{"formula": "cubic Cu6ZnO8(331) surface", "sg": "Fm-3m", "xc": "DFT-r2SCAN", "surface energy [J/m2]": 0.95}
{"formula": "Ag3MnF7", "sg": "P4/mbm", "xc": "DFT-HSE06", "theoretical least direct gap [eV]": 3.00, "theoretical band gap with spin-orbit coupling [eV]": 2.93}
{"formula": "Hg8Bi", "sg": "P-1", "case": "(010) surface", "xc": "DFT-r2SCAN", "work function [eV]": 4.12}
{"formula": "GdNiGa3Ge", "sg": "I4/mmm", "case": "(116) surface", "xc": "DFT-r2SCAN", "remark": "on (116), next to Ga and Gd, at a higher saddle than the lowest, with the bond at 1.25 Å", "transition-state energy for splitting N2 in r2SCAN [eV]": 1.027}